Computed values

At the vdW-DF3-opt2 level, Zn2Mo3O8 in P63mc, no. 186 shows an E_f of -1.98 eV per atom.
According to r2SCANh, YAuGe in P63mc has an E_f of -0.94 eV per atom.
According to PET-OMATPES (a learned potential that was trained on r2SCAN), at its own relaxed structure and not DFT's, orthorhombic EuF3 has an E_f of -4.00 eV per atom. As measured, it has a formation enthalpy of -1636 kJ/mol (298 K).
According to revPBE, Ba6BiB3S12 in P21/c, no. 14 (remark: it relaxed far from the starting structure) has an E_f of -1.38 eV per atom.